Task: estimate the HSE06 result for MgCs₂Ge₃Se₈ (space group P2₁2₁2₁) (using the r2SCAN-rVV10 relaxed structure).
Answer: calculated E_g^dir 2.49 eV
Measurements on MgCs2Ge3Se8 (P212121) find a band gap of 2.04 eV (orthorhombic).

Task: estimate the G0W0 from HSE06 result for rock-salt strontium monoselenide (space group Fm3̄m) (using the r2SCAN-rVV10 relaxed structure).
Answer: calculated E_g^dir 4.82 eV
Experiment gives SrSe (Fm-3m) a smallest direct gap of 4.47 eV (NaCl type, single crystal, 2 K, direct gap at X point).

Task: estimate the r2SCAN+rVV10 result for LiAlPO₅H (space group P1̄).
Answer: calculated E_g^dir 6.78 eV

Task: estimate the HSEsol result for VCuRb₂S₄ (space group Fddd).
Answer: calculated E_g^dir 2.62 eV

Q: What does B3LYP give for niobium(V) iodide (space group P1̄) (remark: it relaxed far from the starting structure)?
A: The calculated E_g^dir is 2.24 eV.

Task: estimate the QSGW with the vertex result for 1T-zirconium disulphide (using the r2SCAN-rVV10 relaxed structure).
Answer: calculated E_g^dir 2.61 eV

Task: estimate the PBE0 result for Ag₂RbSbS₄ (space group P3₂21) (using the r2SCAN-rVV10 relaxed structure).
Answer: calculated E_g^dir 2.51 eV

Task: estimate the HSE06 result for Cs₂Sb (space group Pnma) (using the r2SCAN-rVV10 relaxed structure) (remark: it relaxed far from the starting structure).
Answer: calculated E_g^dir 0.98 eV